DFT results

At the HSE06 level, Mg2ScCu in F-43m, no. 216 shows an elastic constant C44 of 51.04 GPa, a ν (Hill average) of 0.257, a longitudinal sound velocity vl (polycrystalline) of 5.417 km/s, a transverse sound velocity vt of the polycrystalline aggregate of 3.097 km/s and a Debye temperature ΘD from the average sound velocity of 384.1 K. According to PBEsol, MgAu2ZnSn in P3m1 has an elastic constant C44 of 11.80 GPa, a ν (Hill average) of 0.385, a longitudinal sound velocity vl (polycrystalline) of 3.272 km/s, a transverse sound velocity vt of the polycrystalline aggregate of 1.417 km/s and a Debye temperature ΘD from the average sound velocity of 176.8 K. According to EAM (force field), PdCo8 in I4/mmm, no. 139 has an elastic constant C44 of 91.63 GPa, a ν (Hill average) of 0.353, a longitudinal sound velocity vl (polycrystalline) of 5.224 km/s, a transverse sound velocity vt of the polycrystalline aggregate of 2.491 km/s and a Debye temperature ΘD from the average sound velocity of 367.7 K. At the MACE-MPA-0 (machine-learned potential) level, CaMg3Ge8 in R-3m, no. 166 shows an elastic constant C44 of 18.47 GPa, a ν (Hill average) of 0.319, a longitudinal sound velocity vl (polycrystalline) of 4.299 km/s, a transverse sound velocity vt of the polycrystalline aggregate of 2.215 km/s and a Debye temperature ΘD from the average sound velocity of 263.7 K. According to LDA, Ti2MoAu in Fm-3m, no. 225 has an elastic constant C44 of 72.73 GPa, a ν (Hill average) of 0.350, a longitudinal sound velocity vl (polycrystalline) of 5.190 km/s, a transverse sound velocity vt of the polycrystalline aggregate of 2.490 km/s and a Debye temperature ΘD from the average sound velocity of 336.3 K. At the SevenNet-0 (machine-learned potential) level, GaB2P3 in P3m1 shows an elastic constant C44 of 43.51 GPa, a ν (Hill average) of 0.326, a Vickers hardness HV from an empirical formula of 7.077 GPa, a longitudinal sound velocity vl (polycrystalline) of 7.101 km/s, a transverse sound velocity vt of the polycrystalline aggregate of 3.605 km/s and a Debye temperature ΘD from the average sound velocity of 497.4 K. At the PET-OMat-S (machine-learned potential) level, La2Ag2SiAl in P3m1, no. 156 shows an elastic constant C44 of 25.02 GPa, a ν (Hill average) of 0.339, a longitudinal sound velocity vl (polycrystalline) of 3.873 km/s, a transverse sound velocity vt of the polycrystalline aggregate of 1.913 km/s and a Debye temperature ΘD from the average sound velocity of 219.4 K. At the PET-OMat-S (machine-learned potential) level, TaTi2SiC4 in P3m1, no. 156 shows an elastic constant C44 of 66.21 GPa, a ν (Hill average) of 0.335, a longitudinal sound velocity vl (polycrystalline) of 6.808 km/s, a transverse sound velocity vt of the polycrystalline aggregate of 3.393 km/s and a Debye temperature ΘD from the average sound velocity of 483.8 K. At the PET-OMAD-S (machine-learned potential) level, SrY3Zn2 in P4/mmm, no. 123 shows an elastic constant C44 of 24.81 GPa, a ν (Hill average) of 0.248, a longitudinal sound velocity vl (polycrystalline) of 3.669 km/s, a transverse sound velocity vt of the polycrystalline aggregate of 2.124 km/s and a Debye temperature ΘD from the average sound velocity of 232.6 K. According to MACE-MPA-0 (machine-learned potential), CaVSb2 in R3m, no. 160 (remark: doubtful: it relaxed to a cell whose proportions differ from the given one's by over 8%) has an elastic constant C44 of 29.57 GPa, a ν (Hill average) of 0.345, a longitudinal sound velocity vl (polycrystalline) of 3.611 km/s, a transverse sound velocity vt of the polycrystalline aggregate of 1.756 km/s and a Debye temperature ΘD from the average sound velocity of 197.5 K. According to SevenNet-0 (machine-learned potential), K2InH5 in P4/mmm, no. 123 has an elastic constant C44 of 13.31 GPa, a ν (Hill average) of 0.254, a longitudinal sound velocity vl (polycrystalline) of 3.520 km/s, a transverse sound velocity vt of the polycrystalline aggregate of 2.022 km/s and a Debye temperature ΘD from the average sound velocity of 260.5 K. According to MACE-MPA-0 (machine-learned potential), HfPtZn4 in P6/mmm, no. 191 has an elastic constant C44 of 31.93 GPa, a ν (Hill average) of 0.336, a longitudinal sound velocity vl (polycrystalline) of 4.075 km/s, a transverse sound velocity vt of the polycrystalline aggregate of 2.024 km/s and a Debye temperature ΘD from the average sound velocity of 271.0 K.